crystal, case, method, remark, result
"AlN(10-10) fully covered with Al-NH2 and N-H groups (one NH2 per top Al, one H per top N)", surface Al atom (bonded to 4 N; 2.7 Å below the surface's top heavy atom; one of 6 alike), PBEsol ΔSCF on r2SCAN+rVV10 geometries, "its lab check passed, but had no case like this; its calibration, in a metal, may not carry over", "core-level Al 2p3/2 binding energy (from the vacuum level, calibrated to one measured line) 77.36 eV"
clean α-Al2O3(0001), "surface Al atom (bonded to 3 O, and to C of the adsorbate; 0.4 Å above the adsorbate-free surface's top heavy atom; one of 2 alike) beside intact adsorbed AlMe2(OiPr), adsorbed at an areal density of 0.73/nm²", HSE06 ΔSCF on r2SCAN+rVV10 geometries, "its lab check passed, but had no case like this; its calibration, in a metal, may not carry over; at best metastable, as a reacted form is lower", "core-level Al 2p3/2 binding energy (from the vacuum level of the adsorbate-free surface, calibrated to one measured line) 78.80 eV"
bare RuAl(110), "Al atom (bonded to 3 C, and to 2 Ru and Al of the surface) of intact adsorbed AlEt3, coverage 1.00 per nm²", r2SCAN ΔSCF on r2SCAN+rVV10 geometries, "its lab check passed, but had no case like this; its calibration, in a metal, may not carry over", "core-level Al 2p3/2 binding energy (from the Fermi level, calibrated to one measured line) 72.26 eV"
β-Si3N4 (0001) surface without adsorbates, "Al atom (bonded to 3 N of the surface) of reacted AlMe2Cl (split into Al (on N), 2 × CH3 (on Si) and Cl (on Si)), adsorbed at an areal density of 0.67/nm²", r2SCAN ΔSCF on r2SCAN+rVV10 geometries, "its lab check passed, but had no case like this; the surface is metastable, as it has a lower form; its calibration, in a metal, may not carry over; other products may be lower", "core-level Al 2p3/2 binding energy (from the vacuum level of the adsorbate-free surface, calibrated to one measured line) 80.42 eV"